Calculated properties

Within r²SCAN with HSE06 band edges, Mn on Ti's site in Bi12TiO20 [I23] (in the growth that favours it most) is found to have a defect formation energy with EF halfway between the VBM and CBM of -0.05 eV.

Within r²SCAN+U, Mn3AlO6 [P-1] is found to have a net magnetic moment μ of 0.6 μB per atom.

Within r²SCAN + SOC, Ni2Pt8Zn [C2/m] is found to have a Ni orbital moment for magnetization along the b axis of 0.007 μ_B and a local orbital moment on Ni with [0.03 0 1] as the spin quantisation axis of 0.024 μ_B.

CuAsO3 [R-3] was studied in HSE06 + SOC (remark: The holes are so heavy that they may hop rather than move in bands, which the calculation assumes), where its 600 K thermoelectric power (TEP) without doping equals -566 μV/K and its 900 K thermoelectric power (TEP) without doping equals -370 μV/K.

Cl on O's site in BaZn2O3 [Immm] (site 2c at 0.5 0.5 0) was studied in r²SCAN with HSE06 band edges (remark: further charges may be stable), where its (1+/0) thermodynamic transition level above the valence band edge equals 3.14 eV.

BiSbTe2S [R3m] was studied in r²SCAN + SOC (remark: The undoped crystal's own electrons and holes change the coefficient by 10 μV/K or more up to 10¹⁸ per cm³ at 300 K, up to 10¹⁹ at 600 K and up to 10²⁰ at 900 K, and the second set's often at heavier doping and lower temperature too. Those values hang on the gap, and on giving electrons and holes the same relaxation time. r2SCAN usually makes a gap too narrow. HSE06 gives these bands a gap of 0.05 eV), where its intrinsic Seebeck coefficient along the a axis at 900 K equals -44 μV/K.

Within r2SCAN meta-GGA, RbCl2F8 [C2/m] is found to have an n-type DOS effective mass of 16 m₀, an effective density of states in the conduction band at 300 K of 1.6e+21 cm⁻³, an energy offset of the next same-spin conduction band of 3.71 eV, a hole effective mass of 11 m₀, an effective hole mass for density of states calculations of 20 m₀ and a Nv at 300 K of 2.2e+21 cm⁻³.

Within r²SCAN + SOC, Zr3Fe2 [P4/mmm] is found to have a magnetocrystalline anisotropy coefficient of 0.086 MJ/m³ and an E_MCA of 0.024 meV per magnetic atom.

Within r²SCAN + SOC, ScCr2Al4 [I4/mmm] is found to have a Cr orbital moment for magnetization along the c axis of -0.006 μ_B and a Cr orbital magnetic moment (spin quantization axis along a) of -0.009 μ_B.

Within r2SCAN meta-GGA, the 197Au Mössbauer spectrum of Y2CuAuAl6 [P4mm] is found to have a quadrupole splitting ΔEQ of Au of -0.24 mm/s, a principal EFG component Vzz at the Au site of -2.30 ×10²¹ V/m² and a η of the EFG at Au of 0.00.

Within r²SCAN with HSE06 band edges, the Sn_i defect in tetragonal rutile stannic oxide (remark: further charges may be stable) is found to have a (3+/2+) thermodynamic transition level below the conduction band edge of 0.12 eV and a (2+/1+) thermodynamic transition level above the valence band edge of 2.74 eV.

Within r2SCAN meta-GGA, Y8PtAg2 [C2/m] is found to have a total density of states (TDOS) at EF of 0.67 per eV per atom and a bare Sommerfeld coefficient of 17.4 mJ/(mol K²).

Pnma Sn2S3(001) on R-3m GeSb2Te4(0001) was studied in r²SCAN+rVV10 with HSE06 band edges (remark: this method missed its lab check), where its conduction band step from the substrate to the film equals 0.35 eV.

Y7Au2S2 [Imm2] was studied in r2SCAN meta-GGA, where its number of interstitial electrons per formula unit equals 0.24.

Ni2Rh4IrPt2 [C2/m] was studied in r²SCAN + SOC, where its local orbital moment on Ni with [0.68 0 1] as the spin quantisation axis equals 0.044 μ_B, its local orbital moment on Ir with [0.68 0 1] as the spin quantisation axis equals 0.009 μ_B, its local orbital moment on Pt with [0.68 0 1] as the spin quantisation axis equals 0.041 μ_B, its local orbital moment on Ni with [−0.31 0 1] as the spin quantisation axis equals 0.049 μ_B, its local orbital moment on Ir with [−0.31 0 1] as the spin quantisation axis equals 0.000 μ_B and its local orbital moment on Pt with [−0.31 0 1] as the spin quantisation axis equals 0.050 μ_B.

Within r²SCAN+rVV10, Pnma FeB(001) on I-4 InPS4(100) is found to have a shortest film–substrate distance of 2.19 Å and an interface dipole potential of -0.97 eV.

Ba6PdIn [C2/m] was studied in r²SCAN+rVV10, where its principal EFG component Vzz at the Pd site equals -1.47 ×10²¹ V/m², its η of the EFG at Pd equals 0.73, its Pd quadrupolar coupling constant CQ (absolute value) equals 23.5 MHz, its frequency of the uppermost Pd NQR line equals 6.50 MHz, its principal EFG component Vzz at the In site equals -6.92 ×10²¹ V/m² and its η of the EFG at In equals 0.14.

Within r2SCAN meta-GGA, La3MnGaS7 [P63] is found to have a TMF of 358 K and a magnon bandwidth W of 37 meV.

Within r²SCAN + SOC, ZrNbMn2 [I4/mmm] is found to have a Mn orbital moment for magnetization along the c axis of -0.002 μ_B and a Mn orbital magnetic moment (spin quantization axis along a) of 0.003 μ_B.

Within HSE06 hybrid DFT, Na2CeYF8 [I-4m2] is found to have a calculated electronic band gap of 4.7 eV.

The 189Os Mössbauer spectrum of RbOsIrP2 [I-4m2] was studied in r2SCAN meta-GGA, where its quadrupole coupling eQV_zz at the Os site equals 13.00 mm/s, its principal EFG component Vzz at the Os site equals 18.3 ×10²¹ V/m² and its η of the EFG at Os equals 0.00.

Ti2CrSi2 [P4/mbm] was studied in r2SCAN meta-GGA, where its Weiss constant θ equals 430 K.

Within r2SCAN meta-GGA, the 119Sn Mössbauer spectrum of TiV6Sn6 [P6/mmm] is found to have an average Mössbauer isomer shift (IS) referenced to CaSnO3 or SnO2 of 1.79 mm/s.

Within r²SCAN + SOC, Ti5VZn2 [I4/mmm] is found to have a magnetocrystalline anisotropy coefficient of -0.098 MJ/m³ and an E_MCA of -0.079 meV per magnetic atom.